DFT results

Formula & Space group & Method & Mean atomic volume [A^3/atom] \\
\hline
Ga$_{8}$Ti$_{7}$OsO$_{28}$ & No. 1 & r²SCAN & 12 \\
Cu$_{2}$BeGeSe$_{4}$ & No. 82 & r2SCAN+rVV10 & 20 \\